## YLi2RbCl6 (#148), pressurized to 4 GPa
SG4 results
lowest optical phonon frequency at Γ (imaginary shown as negative): 53.32 1/cm
mean electronic dielectric constant ε∞: 2.833
long-wavelength refractive index n∞ averaged over polarisation directions: 1.683
birefringence (ne − no): -0.098

## Al2CoLaLi (#123)
HSE results
density of electronic states g(E) within roughly 0.2 eV on either side of the Fermi level: 0.414 states/eV per atom

## HgMg3Se4 (#215)
r²SCAN results
average volume per atom: 27.0 A^3/atom

## HgZn5S3Se3 (P3m1)
GGA-PBEsol results
conduction-band effective mass: 0.10 m₀

## AlGaSrS4 (#125)
GGA-PBEsol results
static dielectric constant κ: 9.1

## HfZr2SiO8 (I-42m)
DSH results
calculated band gap: 6.86 eV

## AlPtPd2 (#123)
r2SCAN+SOC results
formation enthalpy: -0.58 eV per atom

## IrNi3 (Pm-3m)
r²SCAN results
remark: doubtful
⟨vF⟩: 2.574 10⁵ m/s

## Al2Ge4O11 (#2)
r2SCAN+D3(BJ) results
average volume per atom: 13.5 A^3/atom

## Mg3IrGa3Ge2 (P-62m)
r²SCAN results
electrical resistivity at 300 K: 22.0 micro-ohm cm

## SnGeSi4 (#44)
r²SCAN results
maximum first-shell Si–neighbour separation r_max: 2.554 Å

## TaBaN3 (#63)
r²SCAN results
conduction-band effective mass: 0.49 m₀

## Zn6Au2AgHf3 (#71)
GGA-PBEsol results
theoretical density: 12.40 g/cm^3
avg. NN distance rNN: 2.707 Å
cell parameter a: 4.486 Å
unit-cell edge length b: 6.327 Å
unit-cell edge length c: 13.49 Å
average distance from Ag to its 8 nearest neighbors: 2.781 Å

## Sc2SbSe (P-6m2)
optPBE-vdW results
average volume per atom: 23.8 A^3/atom

## Th2ZnMgN4 (#25)
GGA-PBEsol results
conduction-band effective mass: 0.27 m₀

## MgCsRbBrCl3 (#107), +3% equibiaxial strain in (001), other strain components zero
SCAN+rVV10 results
strain energy per atom: 8.439 meV/atom
direction-averaged in-plane stress σip (positive for tension): 1.486 GPa

## CdPb3Te4 (#12)
GFN1-xTB (tight binding) results
average volume per atom: 29.9 A^3/atom

## CsCl-type RuSi (Pm-3m)
r²SCAN results
cell parameter a: 2.912 Å
theoretical density: 8.684 g/cm^3
avg. NN distance rNN: 2.522 Å
shortest Ru nearest-neighbor distance: 2.522 Å
measured: a = 2.909 Å (CsCl type), density 8.5 g/cm³ (β, B2)

## CoRh5 (#123), pressurized to 6 GPa
r²SCAN results
remark: doubtful: a reported test of magnetic order or of stability may not show what is said of it
largest single-site spin moment (m_max): 2.153 μB

## CdP2 (cadmium diphosphide) (#98)
PET-OMAD-S (machine-learned potential) results
C44: 41.53 GPa
ν (Hill average): 0.277

## In5GaP4Sb2 (C222)
HISS results
average volume per atom: 27.0 A^3/atom

## ScAl5N6 (P-4m2), +0.8% biaxial strain in the (110) plane
GW (G₀W₀@r2SCAN) results
calculated band gap: 4.12 eV

## Mo2Ta (#65)
HSE results
calculated band gap: 0.00 eV

## Hf2NaN3 (#164), +0.5% (0001) biaxial strain
GGA-PBEsol results
calculated band gap: 1.98 eV

## PdV (#129)
HSE results
density of electronic states g(E) within roughly 0.4 eV on either side of the Fermi level: 0.716 states/eV per atom

## Cd5SeTe4 (I-4m2)
GGA-PBEsol results
average volume per atom: 32.9 A^3/atom

## SnPt2S2Se4 (C2)
mTASK results
remark: doubtful
conduction-band effective mass: 0.74 m₀

## Al2RhRu (#225)
r2SCAN+rVV10 results
density of electronic states g(E) within roughly 0.2 eV on either side of the Fermi level: 0.258 states/eV per atom
⟨vF⟩: 8.958 10⁵ m/s
Drude plasma energy ħω_p averaged over directions: 6.509 eV
directionally averaged resistivity–mean free path product: 10.86 10⁻¹⁶ Ω m²

## Ga2In5P5As2 (#160), pressurized to 1 GPa
GW (G₀W₀@PBE) results
calculated smallest direct gap: 0.913 eV

## Cu2Ru2YC (#123)
GGA-PBEsol results
basal-plane ρλ: 12.11 10⁻¹⁶ Ω m²
ρλ product along [001]: 14.47 10⁻¹⁶ Ω m²
ν (Hill average): 0.355
vL (polycrystal): 5.674 km/s
vt (polycrystal): 2.692 km/s
Debye temperature derived from elastic moduli: 372.6 K

## PdCaO3 (#182)
DFT-LDA results
remark: doubtful
conduction-band effective mass: 1.96 m₀

## Cu2BeCl4 (#121), pressurized to 8 GPa
GFN1-xTB (tight binding) results
remark: doubtful: it relaxed to a cell whose proportions differ from the given one's by over 8%
calculated smallest direct gap: 3.088 eV